Crystal; Space group; Case; experimental value; Functional; Remark; Result
LaCr2Si2C; P4/mmm; +0.5% strain applied along the [001] axis; -; r2SCAN; -; average lateral strain -0.077 %
orthorhombic Ti3Sn; -; -; -; vdW-DF-C09; -; V/N 17.5 Å^3/atom
alpha-RuP4; P21/c; -; band gap 0.38 eV (r, CdP4 type, powder, 300 to 500 K, thermal gap, twice the resistivity activation energy, resistivity vs temperature); HSE06@PBE; -; calculated band gap 1.35 eV
Ba2AgAuO4; C2/m; -; -; SevenNet-l3i5 (machine-learned potential); -; V/N 18.9 Å^3/atom
ZrMoN; P4/nmm; -1% strain applied along the [110] axis; -; PBEsol; -; V/N 13.1 Å^3/atom
InAl3N2As2; P3m1; +0.5% (11-20) biaxial strain; -; PBEsol; doubtful; "electron-phonon coupling parameter 0.162; mean free path of electrons at 300 K 21.50 nm"
Pd5SiAs; P4/mmm; -; -; HSE06; -; V/N 15.1 Å^3/atom
Rb2PdF5; P4/mmm; (100)-plane biaxial strain: +2.4%, cell clamped out of plane; -; SevenNet-l3i5 (machine-learned potential); without LO-TO splitting; highest Γ-point phonon frequency 497 1/cm
GeSi4; Imm2; -; -; r2SCAN; -; "lattice parameter a 3.879 Å; b lattice parameter 19.39 Å; lattice constant c 5.482 Å; calculated density 2.981 g/cc; mean nearest-neighbour distance 2.364 Å"
Co4Ni3Pt3Cu2; I4/mmm; -; -; r2SCAN; -; formation energy -0.10 eV atom⁻¹
AuCuGa2O4; P-6m2; -; -; r2SCAN; -; calculated Eg^dir 1.813 eV
Mg3ZnSi2S8; R-3m; -; -; r2SCAN; -; static dielectric constant κ 16.3
YAgSSe; Cmm2; -; -; r2SCAN; -; V/N 23.2 Å^3/atom
PbRuTeO6; P312; (0001)-plane biaxial strain: +2%, cell clamped out of plane; -; PBEsol; -; total magnetic moment per atom 0.22 μB per atom
FrRbAg2Te2; P-3m1; [11-20], [1-100] shear strain component = +2.25%; -; r²SCAN+SOC; -; calculated Eg^dir 0.665 eV
Ti3VAl2C2; P3m1; -; -; MACE-MPA-0 (machine-learned potential); -; lowest optical phonon frequency at Γ (imaginary shown as negative) 96.04 1/cm
Au2MgZn; P4/mmm; -; -; MACE-MPA-0 (machine-learned potential); -; V/N 17.0 Å^3/atom
L12 VRh3; -; -1.2% strain applied along the [001] axis; -; MS1; -; "mean density of states in a window of roughly ±0.2 eV centred on EF 0.481 states/eV per atom; average vF 5.302 10⁵ m/s; strain energy 2.841 meV atom⁻¹; stress along the uniaxial loading direction (positive for tension) -3.905 GPa"
Mg2Mn5Se2Te5; R3m; -; -; SevenNet-0 (machine-learned potential); not the ground state; "G_VRH 9.92 GPa; E_VRH 27.58 GPa; C11 60.99 GPa; C12 34.48 GPa; C13 31.46 GPa; C33 61.15 GPa"
TiMo2; Cmmm; -; -; PBEsol; -; "lowest optical phonon frequency at Γ (imaginary shown as negative) 136.1 1/cm; electron-phonon coupling parameter 0.585; mean free path of electrons at 300 K 5.125 nm"
TaW4Ru; Cmm2; -; -; vdW-DF; doubtful: it includes the strain energy of another functional's geometry; formation energy 0.03 eV atom⁻¹
NbTa2Mo; F-43m; on the lattice of NbW2Mo; -; PBEsol; doubtful; average vF 6.387 10⁵ m/s
FrRbSe2S2; C2/m; -; -; SG4; -; mean density of states in a window of roughly ±0.4 eV centred on EF 0.461 states/eV per atom
InGa2AlAs4; Cm; lattice parameters set to InGa2AlP4 values; -; PBEsol; doubtful; "ε∞ (isotropic average) 11.42; long-wavelength index of refraction (isotropic average) 3.379"
InGa5ScN7; R3m; -; -; PET-MAD-S 1.6 (machine-learned potential); without LO-TO splitting; highest Γ-point phonon frequency 718 1/cm
Y3Ni2CuAl3; P-62m; -; -; MACE-MPA-0 (machine-learned potential); -; "G_VRH 41.66 GPa; E_VRH 107.1 GPa; C11 131.4 GPa; C12 51.28 GPa; C13 69.08 GPa; C33 108.6 GPa"
BeZnGe2N4; I-4; -; -; HSE06; -; calculated Eg^dir 3.825 eV
LaYO2BrI; Imm2; -; -; SevenNet-l3i5+D3(BJ) (machine-learned potential); -; "G_VRH 19.37 GPa; E_VRH 47.82 GPa; max. Γ phonon freq. (computed cell) 556.2 1/cm; mixing enthalpy with respect to P4mm Y2O2BrI and P4mm La2O2BrI 12.56 meV atom⁻¹; VRH Poisson's ratio 0.234"
BaCaIrGa; R3m; -; -; PET-OMAD-S (machine-learned potential); -; "G_VRH 15.95 GPa; E_VRH 42.73 GPa; C11 66.18 GPa; C12 41.12 GPa; C13 23.09 GPa; C33 92.28 GPa"
Al5P3AsSb; R3m; -; -; r²SCAN0; -; V/N 22.4 Å^3/atom
Ga2AlN2P; Imm2; +1.5% (100) biaxial strain; -; MACE-MPA-0 (machine-learned potential); -; V/N 14.3 Å^3/atom
rock-salt magnesium telluride; -; -; -; r2SCAN; -; incompressibility 51 GPa